a shorted capacitor of polar (Pca21) Hf0.5Zr0.5O2 (001) between Ti-ended TiN(111) electrodes, 8 cation planes thick, ordered alloy, rock-salt TiN strained to fit the film, abrupt single-domain model, polarization counted from cubic fluorite, with 1/2 F added for each outermost cation at its top interface, polarized toward the top interface; PBEsol on r²SCAN+rVV10 geometries (remark: not checked against measurements; the reference film became distorted at an interface; includes any change in the interface's reconstruction); energy change from the stoichiometric interface (relative to F2 at 0 K, uncorrected) -4.57 eV per F added